Crystal & Case & Method & Remark & Result \\
\hline
magnesium- and titanium-codoped wurtzite AlN, with 8.33% and 8.33% of cation sites occupied, respectively & (0001) film, equibiaxial strain 0%, one SQS realization, cell contents Al$_{40}$Mg$_{4}$Ti$_{4}$N$_{48}$ & HSE06 on r2SCAN+rVV10 geometries & this method missed its lab check & computed energy band gap (counting any defect levels) 3.21 eV \\
180° polarization domain wall on the (100) plane of orthorhombic HfO$_{2}$ (space group No. 29, Pca2_1) & with the tetragonal pattern reversed and the polar layers in register, strained across the polar axis by 0% along a and +1.5% along b & HSE06 on r2SCAN+rVV10 geometries & not checked against measurements & computed energy band gap (of a single domain, on the supercell's k-mesh) 6.08 eV; computed energy band gap (with the walls, on the supercell's k-mesh) 6.06 eV; valence-band offset relative to a single domain -0.03 eV; conduction-band edge shift relative to a single domain -0.05 eV \\
180° polarization domain wall on the (010) plane of orthorhombic ZrO$_{2}$ (space group No. 29, Pca2_1) & tetragonal-like pattern retained with a half-cell shift of the polar layers, biaxial strain of +1% normal to the polar axis & r2SCAN+rVV10 & not checked against measurements & computed energy band gap (of a single domain, on the supercell's k-mesh) 4.39 eV; computed energy band gap (with the walls, on the supercell's k-mesh) 4.40 eV; valence-band offset relative to a single domain 0.02 eV; conduction-band edge shift relative to a single domain 0.03 eV \\
antipolar orthorhombic (Pbca) ZrO2 with La on 12.5% of the cation sites and compensating vacancies on 3.12% of the O sites, with the dopants filling adjacent cation planes in turn, normal to the polar phase's b axis & stress-free, Zr28La4O62 cell & GGA-PBEsol & not checked against measurements & computed energy band gap (counting any defect levels) 3.40 eV \\
perovskite SrTiO3 with 7 Sn for Ti in 8 formula units & one quasi-random cell, stress-free, space group P-1 & HSE06 on r2SCAN+rVV10 geometries & not checked against measurements & computed energy band gap 4.12 eV \\
wz-Al$_{0.67}$Sc$_{0.33}$N with a cation-site Lu concentration of 2.08% & 0 GPa, Al$_{31}$Sc$_{16}$LuN$_{48}$ quasirandom supercell, single configuration & HSE06 on r2SCAN+rVV10 geometries & this method missed its lab check & computed energy band gap (counting any defect levels) 4.59 eV \\
6.25 cat.% Al + 3.12 cat.% Ti co-doped tetragonal HfO$_{2}$ (P42/nmc) with compensating O vacancies on 1.56% of O sites & 0 GPa, Hf$_{29}$Al$_{2}$TiO$_{63}$ quasirandom supercell, single configuration & HSE & not checked against measurements; the tetragonal cell is distorted, and is tetragonal only on average & computed energy band gap (counting any defect levels) 4.97 eV \\
anatase TiO$_{2}$ co-doped with 1 Sb on Ti and 1 N on O sites per 8 formula units & lowest-energy arrangement identified, zero stress, space group Cm (No. 8) & r2SCAN+rVV10 & not checked against measurements & computed energy band gap 1.84 eV \\
wurtzite AlN with Zn on 16.7% of the cation sites and Ti on 16.7% of the cation sites & (0001) film at -1% biaxial strain, one quasi-random Al32Zn8Ti8N48 cell & HSE06 on r2SCAN+rVV10 geometries & this method missed its lab check & computed energy band gap (counting any defect levels) 2.42 eV \\
single MoSe$_{2}$ layer on BcB sites between two WSe$_{2}$ layers on AbA sites & stacking notation starts at the bottom, capitals mark anions, common in-plane lattice imposed on the layers & optB86b-vdW & not checked against measurements & computed energy band gap 1.13 eV \\
6.25 cat.% Al + 6.25 cat.% Y co-doped tetragonal ZrO$_{2}$ (P42/nmc) with compensating O vacancies on 3.12% of O sites & 0 GPa, Zr$_{28}$Al$_{2}$Y$_{2}$O$_{62}$ quasirandom supercell, single configuration & DFT-LDA & not checked against measurements & computed energy band gap (counting any defect levels) 3.92 eV \\
the 180° domain wall on (010) in polar orthorhombic (Pca21) Hf0.5Zr0.5O2 & with the tetragonal pattern reversed and the polar layers in register, which is locally Pbca, cations ordered in planes that alternate along c, at -1% biaxial strain across the polar axis & r2SCAN+rVV10 & not checked against measurements & computed energy band gap (of a single domain, on the supercell's k-mesh) 4.53 eV; computed energy band gap (with the walls, on the supercell's k-mesh) 4.49 eV; valence-band offset relative to a single domain -0.01 eV; conduction-band edge shift relative to a single domain -0.05 eV \\
a (001) superlattice of anatase TiO2 and HfO2 & 3 and 1 cation planes in turn, stress-free, space group C2 & DD-PBE0 on r2SCAN+rVV10 geometries & not checked against measurements; its symmetry isn't settled & computed energy band gap 3.69 eV \\
monoclinic (P21/c) ZrO2 with Gd on 12.5% of the cation sites, Ce on 6.25% of the cation sites and compensating vacancies on 3.12% of the O sites & stress-free, one quasi-random Zr26Gd4Ce2O62 cell & HSE06 on r2SCAN+rVV10 geometries & not checked against measurements; 4f levels left out & computed energy band gap (counting any defect levels) 3.77 eV \\
tetragonal P42/nmc ZrO$_{2}$ with Nd substituting 6.25% of the cation sites and charge-compensating vacancies on 1.56% of the O sites & 0 GPa, Zr$_{30}$Nd$_{2}$O$_{63}$ quasirandom supercell, single configuration & HSE06 on r2SCAN+rVV10 geometries & not checked against measurements; 4f levels left out & computed energy band gap (counting any defect levels) 5.57 eV \\
Hf$_{0.5}$Zr$_{0.5}$O$_{2}$ (Pca2₁) doped with Ti at 6.25% of the cation sublattice & epitaxially strained to the (111) plane of the polar phase at +1% biaxial strain, in its own lowest-energy orientation, single Hf$_{15}$Zr$_{15}$Ti$_{2}$O$_{64}$ SQS & r²SCAN & not checked against measurements & computed energy band gap (counting any defect levels) 3.42 eV \\